Simulation summary

With r²SCAN, we obtain for orthorhombic NbHfB2 (Amm2) a DOS within ~0.2 eV of E_F of 0.328 states/eV per atom, a mean Fermi speed of 5.412 10⁵ m/s, a direction-averaged ω_p of 4.864 eV and a bulk resistivity × MFP, directional mean of 12.44 10⁻¹⁶ Ω m².